rSCAN predicts that CaScTaCu2 (space group I-4m2, tetragonal) has a volume per atom of 20 Å³ per atom.